Calculated properties

triclinic NbSiSe4Br4 (P-1) by r²SCAN+rVV10 → E_f -0.73 eV per atom
cubic Lu2FeNi3Al2 (Pn-3m) by r²SCAN → maximum local magnetic moment 2.18 μB, μ_0M_s 0.00 T, abs(P(E_F)) 0.0 %, energy advantage of parallel spin alignment over the best alternative arrangement -14 meV per magnetic atom
NaFeS2 (R-3m) by r²SCAN → magnetic moment 0.00 μB/atom
cubic Sr2MnVO6 (Fm-3m) by r²SCAN → E_f -2.83 eV per atom
NaCuTe (P4/nmm) by r²SCAN+rVV10 → E_f -0.57 eV per atom
monoclinic La3Al2I2 (C2/m) by PBE → density 5.21 g cm⁻³, energy relative to competing phases 8 meV/atom, E_coh per atom 4.04 eV per atom, D(E_F) 0.73 per eV per atom
monoclinic Sc3NiCuSi (P21/m), treated as non-magnetic by r²SCAN → density 4.50 g cm⁻³, E_coh per atom 4.74 eV per atom, D(E_F) 0.78 per eV per atom
monoclinic Na3Cu2FeO6 (C2/m) by r²SCAN+U → maximum local magnetic moment 4.01 μB
tetragonal Tl2Ba3O5Br (P4/mmm) by r²SCAN+rVV10 → density 6.84 g cm⁻³, energy relative to competing phases 81 meV/atom, E_coh per atom 4.43 eV per atom, D(E_F) 0.07 per eV per atom
tetragonal Ti2Ta4Ni2Si (I4/mcm) by r²SCAN → rigidity modulus 84.2 GPa, Young's modulus of elasticity 222 GPa
hexagonal BaIn2Cl6 (P-6c2) by r²SCAN → mean atomic volume 33.8 Å³/atom
monoclinic N2S3O5 (Cm) by r²SCAN+D4 → density 2.07 g cm⁻³, energy relative to competing phases 242 meV/atom
tetragonal NaAlP2 (I-4m2) by HSE06 → theoretical E_g 0.00 eV
Th2Pb (P4/nmm) by the learned potential PET-MAD, at its own relaxed structure and not DFT's → volume V from ML-potential-only geometry optimization 32.41 Å³/atom, formation energy of the structure optimised solely with a machine-learnt potential -0.367 eV per atom, MLIP hull distance at the MLIP-optimized geometry 57 meV/atom
orthorhombic LaCrC2 (Amm2) by r²SCAN → density 6.04 g cm⁻³, D(E_F) 0.344 per eV per atom
cubic Ba2UZrO6 (Fm-3m) by r²SCAN → density 7.16 g cm⁻³, energy relative to competing phases 26 meV/atom, E_coh per atom 6.71 eV per atom